r²SCAN predicts that Na$_{3}$Cu$_{3}$P$_{2}$Se$_{7}$S (P1) has an energy of mixing from Na3Cu3P2S8 and Na3Cu3P2Se8 in the P1 structure of -0.810 meV/atom.